{"compound": "copper mercury beryllium oxide (Cu2HgBeO5)", "space_group": "P2_1/m, #11", "method": "r2SCAN+rVV10", "magnetic moment [μB/atom]": 0.00}
{"compound": "molybdenum silicide (Mo9Si)", "space_group": "P-4m2, #115", "method": "r²SCAN", "magnetic moment [μB/atom]": 0.00}
{"compound": "Mn-Ir compound Mn13Ir7", "space_group": "P4/m, #83", "method": "r²SCAN", "magnetic moment [μB/atom]": 0.58}
{"compound": "Mn2BaTe2S", "space_group": "Pmmn, #59", "method": "r2SCAN+rVV10", "magnetic moment [μB/atom]": 0.00}
{"compound": "AgRuO(PO4)", "space_group": "Pmc21", "method": "r2SCAN+rVV10", "magnetic moment [μB/atom]": 0.00}
{"compound": "Ti4CoC4", "space_group": "P4/nmm", "method": "PBEsol", "remark": "the magnetic order is undecided", "magnetic moment [μB/atom]": 0.16}
{"compound": "Ca5CAs2", "space_group": "P2_12_12_1, #19", "method": "r²SCAN", "magnetic moment [μB/atom]": 0.00}
{"compound": "Al4Ni3Tc7V7B14", "space_group": "Amm2, #38", "method": "r²SCAN", "magnetic moment [μB/atom]": 0.00}
{"compound": "Na2MnSc2O5", "space_group": "P3m1", "method": "r²SCAN", "magnetic moment [μB/atom]": 0.00}
{"compound": "hafnium tantalum nitride (HfTaN3)", "space_group": "Cmcm, #63", "method": "B3LYP", "magnetic moment [μB/atom]": 0.00}
{"compound": "VSn2O4F", "space_group": "P2/m, #10", "method": "r2SCAN+rVV10", "remark": "the magnetic order is undecided", "magnetic moment [μB/atom]": 0.25}
{"compound": "neodymium titanium telluride (NdTiTe3)", "space_group": "P2_1/m, #11", "method": "r2SCAN+rVV10", "remark": "4f moments left out", "magnetic moment [μB/atom]": 0.01}
{"compound": "Co3In3P4", "space_group": "Im-3m", "method": "r2SCAN+rVV10", "magnetic moment [μB/atom]": 0.00}
{"compound": "nickel cobalt sulfide (NiCoS4)", "space_group": "P2_1/c, #14", "method": "r²SCAN", "magnetic moment [μB/atom]": 0.17}
{"compound": "lithium yttrium bismuth fluoride (Li4Y3BiF16)", "space_group": "P-4, #81", "method": "r²SCAN", "magnetic moment [μB/atom]": 0.00}
{"compound": "copper silicide (Cu5Si2)", "space_group": "P2_1/m, #11", "method": "r²SCAN", "magnetic moment [μB/atom]": 0.00}